cubic Cs2SeCl6 (Fm-3m) by r2SCAN+rVV10 shifted to the HSE06 gap -> refractive index in the long-wavelength limit 2.06, electronic contribution to the dielectric constant 4.25, real part of the complex refractive index at 589 nm 2.18, Abbe value 11, photon energy at which the direct absorption coefficient reaches 1 μm⁻¹ 3.50 eV, theoretical E_onset − Eg 0.22 eV
monoclinic cesium lanthanum cerium selenide Cs2La2CeSe6 (C2/m) by r2SCAN+rVV10 shifted to the HSE06 gap -> refractive index in the long-wavelength limit 2.23, electronic contribution to the dielectric constant 4.97, real part of the complex refractive index at 589 nm 2.48, long-wavelength birefringence 0.192, double refraction for 589 nm light 0.359, photon energy at which the direct absorption coefficient reaches 1 μm⁻¹ 2.33 eV
monoclinic ZrH2Cl6 (C2/c) by r2SCAN+rVV10 shifted to the HSE06 gap -> refractive index in the long-wavelength limit 1.79, electronic contribution to the dielectric constant 3.21, real part of the complex refractive index at 589 nm 1.83, long-wavelength birefringence 0.068, double refraction for 589 nm light 0.075, Abbe value 28
triclinic potassium rhodium fluoride K6RhF12 (P-1) by r2SCAN shifted to the HSE06 gap -> refractive index in the long-wavelength limit 1.50, electronic contribution to the dielectric constant 2.24, real part of the complex refractive index at 589 nm 1.55, long-wavelength birefringence 0.129, double refraction for 589 nm light 0.204, photon energy at which the direct absorption coefficient reaches 1 μm⁻¹ 2.61 eV
monoclinic manganese indium iodide MnIn2I8 (C2/m) by r2SCAN+U+rVV10 shifted to the HSE06 gap -> refractive index in the long-wavelength limit 2.14, electronic contribution to the dielectric constant 4.58, real part of the complex refractive index at 589 nm 2.27, long-wavelength birefringence 0.120, double refraction for 589 nm light 0.146, photon energy at which the direct absorption coefficient reaches 1 μm⁻¹ 2.65 eV
KAm(SO4)2 (P-1) by r2SCAN shifted to the HSE06 gap -> refractive index in the long-wavelength limit 1.65, electronic contribution to the dielectric constant 2.73, real part of the complex refractive index at 589 nm 1.67, long-wavelength birefringence 0.042, double refraction for 589 nm light 0.048, Abbe value 50
orthorhombic rubidium titanium bromide RbTiBr5 (Imm2) by r2SCAN+rVV10 shifted to the HSE06 gap -> refractive index in the long-wavelength limit 1.83, electronic contribution to the dielectric constant 3.35, real part of the complex refractive index at 589 nm 1.94, long-wavelength birefringence 0.102, double refraction for 589 nm light 0.137, Abbe value 8.6
triclinic C6H15Cl2N (P-1) by r2SCAN+rVV10 shifted to the HSE06 gap -> refractive index in the long-wavelength limit 1.60, electronic contribution to the dielectric constant 2.56, real part of the complex refractive index at 589 nm 1.61, long-wavelength birefringence 0.051, double refraction for 589 nm light 0.054, Abbe value 61